Experimentally, PbCO3 (Pnma) has a band gap of 4.4 eV. With r2SCAN0, we obtain for cerussite (lead(II) carbonate) (Pnma, orthorhombic) a computed band gap E$_{g}$ of 5.7 eV.